| compound | space group | system | theory | remark | result |
|---|---|---|---|---|---|
| Ga5InN6 | R3, No. 146 | - | PBEsol | - | orientationally averaged effective hole mass (harmonic average) 0.368 mₑ |
| AlScO3 | R32, No. 155 | uniaxially strained by +2.4% along [0001] | PBE | doubtful | orientationally averaged effective hole mass (harmonic average) 1.341 mₑ |
| LaNaCs2Cl6 | P4/mmm, No. 123 | - | LDA | doubtful | orientationally averaged effective hole mass (harmonic average) 4.004 mₑ |
| cubic perovskite AlYO3 | - | - | LDA | - | orientationally averaged effective hole mass (harmonic average) 0.727 mₑ |
| Al5Ga2P2As5 | R3m, No. 160 | - | PBE | - | orientationally averaged effective hole mass (harmonic average) 0.218 mₑ |
| In2NBr | R3m, No. 160 | under an applied pressure of 1 GPa | PBEsol | doubtful | orientationally averaged effective hole mass (harmonic average) 0.984 mₑ |
| Janus SnSSe | P3m1, No. 156 | ε_biax = -1.5% in the (0001) plane | LDA (VWN) | doubtful | orientationally averaged effective hole mass (harmonic average) 0.433 mₑ |
| Pb2LuNbO6 | Fm-3m | - | PBE | doubtful | orientationally averaged effective hole mass (harmonic average) 2.676 mₑ |
| Al5In2AsSb4P2 | Cm, No. 8 | - | r2SCAN | - | orientationally averaged effective hole mass (harmonic average) 0.289 mₑ |
| Zr2As3PS12 | Pm, No. 6 | - | r2SCAN | doubtful | orientationally averaged effective hole mass (harmonic average) 0.860 mₑ |
| LaBi2FeO6 | R3 | - | PBEsol | doubtful | orientationally averaged effective hole mass (harmonic average) 2.046 mₑ |
| GeSi2 | P-3m1, No. 164 | ε_biax = +1% in the (0001) plane | GFN1-xTB (tight binding) | - | orientationally averaged effective hole mass (harmonic average) 0.303 mₑ; strain-induced change in total energy 2.286 meV atom⁻¹; mean in-plane stress (negative in compression) 1.587 GPa |